DFT results

BiGeTe3 (No. 162) by r²SCAN+D4 → enthalpy of formation -0.2 eV per atom
Fm-3m Mg2Sn(110)/Fd-3m Si(110) by r²SCAN+rVV10 with HSE06 band edges → VBO (Mg2Sn relative to Si) 0.513 eV, CBO (Mg2Sn relative to Si) -0.562 eV
Fm-3m Cu(100)/I-42d CuGaSe2(103) interface, lattice match 2 by r²SCAN+rVV10 with HSE06 band edges (remark: this method failed a lab check: a barrier's change between two metals on one substrate) → n-type Schottky barrier 0.552 eV, p-type Schottky barrier 0.811 eV [measured: Cu on CuGaSe2: Schottky barrier for holes = 0.6 eV (effective, ideality factor 3.0, I/V)]
ZrN/ZnSe(110) interface by r2SCAN → specific interfacial energy 1.05 J/m^2
MoSSe/HfSe2 bilayer by r²SCAN+rVV10 with HSE06 band edges → CBO (MoSSe relative to HfSe2) 1.08 eV
F-43m InSb(110) on a P2_13 FeSi(110) substrate by r²SCAN+rVV10 → work per unit area to separate the interface into two free surfaces 2.00 J/m^2, minimum interfacial distance 2.62 Å, interface dipole Δ -1.24 eV
HfSi/Si(001) interface, with interfacial W by r2SCAN → specific interfacial energy 1.67 J/m^2
Fm-3m Mg2Ge(110) on a P4_2/mnm SnO2(110) substrate by r²SCAN+rVV10 → work per unit area to separate the interface into two free surfaces 1.59 J/m^2, minimum interfacial distance 1.99 Å, interface dipole Δ -1.50 eV
Fe/GaAs(001) interface by r²SCAN with HSE06 band edges (remark: this method failed a lab check: a barrier's change between two contacts on one III–V crystal; this method failed a lab check: a barrier's change between two nitrides or other such compounds on Si or Ge) → n-type Schottky barrier 0.576 eV, p-type Schottky barrier 0.649 eV [measured: Fe on GaAs: Schottky barrier for electrons = 0.75 eV (single crystal, (100) face, n-type, clean surface, C/V), Schottky barrier for holes = 0.6 eV (p-type, I-V)]
SrFI/MoO3 bilayer by r²SCAN+rVV10 (remark: unreliable, as it has next to no gap) → interfacial binding energy (Eb) 7.01 meV/Å^2, vertical distance between the layers 3.20 Å, interface dipole Δ -0.0547 eV
Pnnm Pd2B(010) on a Cmce Ba5Sb4(201) substrate, lattice match 3 by r²SCAN+rVV10 (remark: this method failed a lab check: work of separation) → work per unit area to separate the interface into two free surfaces 1.73 J/m^2
Ti on Cd2SeTe(001) by r2SCAN → specific interfacial energy -0.764 J/m^2
Cs2GeO2Se (No. 11) by r²SCAN+rVV10 → incompressibility 16 GPa
P6_3/mmc ScAl3C3(10-12)/R-3m Al4C3(0001), lattice match 2 by r²SCAN+rVV10 with HSE06 band edges → VBO (ScAl3C3 relative to Al4C3) 0.758 eV, CBO (ScAl3C3 relative to Al4C3) -0.656 eV
Pbam Ca2SnO4(101)/Fd-3m Ge(110) by r²SCAN+rVV10 with HSE06 band edges → VBO (Ca2SnO4 relative to Ge) -3.18 eV, CBO (Ca2SnO4 relative to Ge) 0.628 eV
Pm-3m YZn(110)/Fd-3m La2Zr2O7(110) interface by r²SCAN+rVV10 with HSE06 band edges (remark: this method failed a lab check: a barrier's change between two metals on one substrate) → n-type Schottky barrier 1.24 eV, p-type Schottky barrier 4.30 eV
P6_3/mmc Sm(0001) on a R-3m PtCoO2(01-12) substrate by r²SCAN+rVV10 → work per unit area to separate the interface into two free surfaces 4.03 J/m^2, minimum interfacial distance 2.16 Å, junction contact potential -1.65 eV
I4/mmm Ba2SnO4(001) on an I-4 InPS4(100) substrate by r²SCAN+rVV10 → work per unit area to separate the interface into two free surfaces 0.241 J/m^2, minimum interfacial distance 2.94 Å, interface dipole Δ -0.875 eV
InSe on MgPSe3 by r²SCAN+rVV10 → interfacial binding energy (Eb) 11.5 meV/Å^2, vertical distance between the layers 3.52 Å, interface dipole Δ 0.0526 eV
Fm-3m CoSi2(110)/F-43m InSb(110) interface by r²SCAN+rVV10 with HSE06 band edges (remark: this method failed a lab check: a barrier's change between two metals on one substrate) → n-type Schottky barrier -0.0741 eV, p-type Schottky barrier 0.163 eV
Fm-3m GeTe(100)/P-31m CdAs2O6(10-12) by r²SCAN+rVV10 with HSE06 band edges → VBO (GeTe relative to CdAs2O6) 4.12 eV, CBO (GeTe relative to CdAs2O6) 0.176 eV
I-42d AgInSe2(110) on a Pm-3m BaSnO3(110) substrate by r²SCAN+rVV10 → work per unit area to separate the interface into two free surfaces 1.28 J/m^2, minimum interfacial distance 2.18 Å, interface dipole Δ 0.631 eV
C2/c V2Se9(110) on Pmc21 InGaN2(100) [wurtzite (11-20)] by r²SCAN+rVV10 with HSE06 band edges → VBO (V2Se9 relative to InGaN2) 0.409 eV, CBO (V2Se9 relative to InGaN2) 0.349 eV
P63/mmc MoSe2(0001) on Cmcm YBO3(100) by r²SCAN+rVV10 → work per unit area to separate the interface into two free surfaces 0.446 J/m^2, minimum interfacial distance 2.92 Å, interface dipole Δ 0.0529 eV